First-principles data

According to r²SCAN on HSE06 geometries, a palladium-for-silicon substitution in beta-Si₃N₄ (charge -2, spin 1, about Cs symmetry, nucleus: N with 2 Si at 1.66 Å and 1 Pd at 2.05 Å, 2.05 Å from the atom with the most spin) has an e²Qq/h (¹⁴N) of -1.96 MHz and a N↑ − N↓ in the atom's Voronoi cell of 0.178 electrons.
At the DD-PBE0 on HSE06 geometries level, B on Ga's site next to interstitial Ga in wurtzite GaN [P63mc] (charge 0, spin 1/2, about Cs symmetry, nucleus: N with 1 B at 1.32 Å and 2 Ga at 1.88 Å, with the most spin) (remark: the sign means little, as η is near 1) shows an e²Qq/h (¹⁴N) of -3.06 MHz.
According to r²SCAN on HSE06 geometries, an aluminum-for-boron substitution in h-BN (at the measured lattice, charge -1, spin 1/2, about Cs symmetry, nucleus: N with 2 B at 1.41 Å and 1 Al at 1.78 Å, 3.63 Å from the atom with the most spin, mean of 2 alike) (remark: this charge is never the stable one) has an e²Qq/h (¹⁴N) of -2.04 MHz and a N↑ − N↓ in the atom's Voronoi cell of 0.008 electrons.
According to HSE, a hafnium-for-aluminum substitution paired with a magnesium-for-aluminum substitution in wurtzite AlN (charge -1, spin 1/2, about Cs symmetry, nucleus: N with 4 Al at 1.87 to 1.90 Å, 3.55 Å from the atom with the most spin) (remark: the sign means little, as η is near 1) has an e²Qq/h (¹⁴N) of 0.12 MHz and a nuclear quadrupole coupling asymmetry η of 0.91.
According to r²SCAN on HSE06 geometries, a nitrogen-for-oxygen substitution paired with an interstitial hydrogen atom in bixbyite Y₂O₃ (charge +1, spin 1/2, about C1 symmetry, nucleus: N with 1 H at 1.04 Å and 4 Y at 2.40 to 2.60 Å, part of the defect and with the most spin) (remark: this charge is never the stable one; the sign means little, as η is near 1) has an e²Qq/h (¹⁴N) of 4.42 MHz.
According to HSE, N on O's site next to interstitial H in HfO2 [Pca21] (charge +1, spin 1/2, on the O site with 3 Hf at a mean 2.10 Å, about C1 symmetry, nucleus: N with 1 H at 1.02 Å and 3 Hf at 2.13 to 2.49 Å, part of the defect and with the most spin) (remark: this charge is never the stable one; the electron may be partly the host's own; the sign means little, as η is near 1) has an e²Qq/h (¹⁴N) of -4.44 MHz and a nuclear quadrupole coupling asymmetry η of 0.96.
According to HSE, a nitrogen-for-oxygen substitution paired with a nitrogen-for-oxygen substitution in monoclinic ZrO₂ (charge +2, spin 1, on the O site with 3 Zr at a mean 2.09 Å and the O site with 3 Zr at a mean 2.09 Å, about C1 symmetry, nucleus: N with 1 N at 1.26 Å and 2 Zr at 2.23 to 2.28 Å, part of the defect and with the most spin) (remark: the ground state is unsure; the sign means little, as η is near 1) has an e²Qq/h (¹⁴N) of 0.58 MHz and a nuclear quadrupole coupling asymmetry η of 0.95.